Simulation summary

r2SCAN run on rutile stannic oxide [P4_2/mnm], temperature: 300 finished: phonon thermal conductivity along the c axis at 300 K from r2SCAN Boltzmann transport calculations = 59.92 W/(m K); vs experiment: thermal conductivity = 51.4 W/(m K) (tetragonal, single crystal, along c, 298 K, laser flash)
HSE06+D3 run on OsB2 [P63/mmc] finished: ΔH_f = -0.26 eV per atom
Boltzmann equation in r2SCAN run on ordered Ge0.9Si0.1 [R3m], temperature: 300 finished: r²SCAN-calculated mean κ_ph at 300 K = 45.6 W/(m K), worst-direction phonon thermal conductivity k_ph at 300 K (Boltzmann transport, r2SCAN) = 34.62 W/(m K), ratio of maximum to minimum directional lattice thermal conductivity at 300 K from the Boltzmann transport equation with the r2SCAN functional = 1.47, average relative linewidth ⟨Γ/ω⟩ at 300 K from the r2SCAN phonon Boltzmann equation = 0.39 %, fraction of the phonon thermal conductivity carried by interband tunneling at 300 K (r2SCAN BTE) = 0.30 %
r2SCAN run on Fe3Si [Pm-3n], (210) surface finished: work function Φ = 4.44 eV
Boltzmann equation in r2SCAN, with Mg's mass set to 65.4 run on ordered Mg0.5Zn0.5O [Pmc2_1], temperature: 300, mass of: Mg, mass: 65.4 finished: wave-like tunneling fraction of the lattice thermal conductivity at 300 K from the Boltzmann transport equation in r2SCAN with the mass of one element altered = 0.37 %, relative weight of four-phonon processes in the scattering of heat-conducting phonons at 300 K after changing the mass of one atomic species (r2SCAN Boltzmann transport) = 8.1 %, phonon mean free path at 50% cumulative lattice thermal conductivity at 300 K (BTE, r2SCAN, one element's mass changed) = 115.8 nm, r2SCAN phonon thermal conductivity in the a direction at 300 K from Boltzmann transport theory with one element's mass artificially altered = 47.71 W/(m K), κ_L along b at 300 K (r2SCAN, phonon BTE, modified mass for one element) = 41.69 W/(m K), phonon thermal conductivity in the c direction at 300 K from the BTE with r2SCAN force constants and one element assigned a different mass = 48.72 W/(m K)
r2SCAN run on Ta2O3F3 [C2/c] finished: ΔH_f = -3.23 eV per atom
r2SCAN+rVV10 run on beta-boron trioxide [Cmc2_1] finished: net magnetic moment μ = 0.00 μ_B/atom
r2SCAN run on Y4TaN5(31-2) [C2/m] finished: work function Φ = 1.66 eV